DFT results

Within DFT-PBE, H2O4PRb [P2_1/m] is found to have a mean nearest-neighbour (NN) distance of rubidium for a coordination number of 4 of 3.032 angstrom.